First-principles data

optB86b-vdW on r²SCAN geometries run on HfC (hafnium carbide) (space group Fm-3m, #225), Na solute, chemical potentials bounded by the elemental phases or spontaneous vacancy formation, competing compounds not considered (remark: the same calculation in r2SCAN missed its lab check; this route is in doubt) finished: equilibrium activation energy Q for diffusion via Hf vacancies in the Hf-rich limit, measured from its lowest-energy site = 11.07 eV, C-rich equilibrium activation enthalpy of diffusion via V_Hf, with its most stable site as the zero of energy = 9.65 eV